Simulation summary

Formula & Space group & Functional & Result \\
\hline
LaRh$_{2}$Sn & No. 166 & DFT-r2SCAN & states at Fermi level with spin-orbit coupling 0.49 per eV per atom \\
Nb2Fe3Ir & R-3m & DFT-r2SCAN & states at Fermi level with spin-orbit coupling 0.92 per eV per atom; cohesive energy with spin-orbit coupling 5.70 eV/atom \\
BaGaBi$_{2}$ & No. 15 & r²SCAN+rVV10 & states at Fermi level with spin-orbit coupling 0.49 per eV per atom \\
SrAu6Al3 & P1 & DFT-r2SCAN & states at Fermi level with spin-orbit coupling 0.30 per eV per atom \\
PdPt$_{2}$Ga$_{2}$ & No. 166 & DFT-r2SCAN & states at Fermi level with spin-orbit coupling 0.21 per eV per atom \\
Ba$_{2}$GaAmSe$_{5}$ & No. 2 & r²SCAN+rVV10 & states at Fermi level with spin-orbit coupling 0.26 per eV per atom \\
Ta$_{5}$Ga$_{2}$Si & No. 140 & DFT-r2SCAN & states at Fermi level with spin-orbit coupling 0.44 per eV per atom \\
Pd$_{14}$CuTe & No. 38 & DFT-r2SCAN & states at Fermi level with spin-orbit coupling 1.19 per eV per atom \\
Hf$_{9}$W$_{4}$Fe & No. 194 & DFT-r2SCAN & states at Fermi level with spin-orbit coupling 0.98 per eV per atom; cohesive energy with spin-orbit coupling 6.43 eV/atom \\
Zr$_{2}$Au$_{3}$Ga & No. 69 & DFT-r2SCAN & states at Fermi level with spin-orbit coupling 0.47 per eV per atom \\
Mg3Au4Al2 & C2/m & DFT-r2SCAN & states at Fermi level with spin-orbit coupling 0.28 per eV per atom \\
ZrPtH & No. 129 & DFT-r2SCAN & states at Fermi level with spin-orbit coupling 0.30 per eV per atom; cohesive energy with spin-orbit coupling 5.25 eV/atom \\
SrIr$_{2}$ & No. 194 & DFT-r2SCAN & states at Fermi level with spin-orbit coupling 0.86 per eV per atom \\
La$_{2}$NpZrN$_{4}$ & No. 10 & DFT-r2SCAN & states at Fermi level with spin-orbit coupling 0.41 per eV per atom \\
Pd6BiSb2 & P-62m & DFT-r2SCAN & states at Fermi level with spin-orbit coupling 0.61 per eV per atom \\
Ti$_{3}$Ir$_{2}$Pt & No. 65 & DFT-r2SCAN & states at Fermi level with spin-orbit coupling 0.81 per eV per atom; cohesive energy with spin-orbit coupling 6.24 eV/atom \\
PaHTe & No. 187 & DFT-r2SCAN & states at Fermi level with spin-orbit coupling 0.25 per eV per atom \\
La3Al2Sn4 & C2/m & DFT-r2SCAN & states at Fermi level with spin-orbit coupling 0.52 per eV per atom \\
Hf$_{2}$MnCo$_{6}$ & No. 69 & DFT-r2SCAN & states at Fermi level with spin-orbit coupling 0.65 per eV per atom; cohesive energy with spin-orbit coupling 5.01 eV/atom \\
Hf$_{3}$Pd$_{3}$Al$_{2}$ & No. 193 & DFT-r2SCAN & states at Fermi level with spin-orbit coupling 0.51 per eV per atom \\
Cu$_{2}$Au$_{7}$Ga$_{2}$ & No. 12 & DFT-r2SCAN & states at Fermi level with spin-orbit coupling 0.33 per eV per atom \\
Hf2NiSn & P21/m & DFT-r2SCAN & states at Fermi level with spin-orbit coupling 0.61 per eV per atom \\
K$_{3}$PaPu$_{2}$Te$_{6}$ & No. 12 & r²SCAN+rVV10 & states at Fermi level with spin-orbit coupling 0.73 per eV per atom \\
La$_{6}$NiBi$_{2}$ & No. 189 & r²SCAN+rVV10 & states at Fermi level with spin-orbit coupling 0.80 per eV per atom \\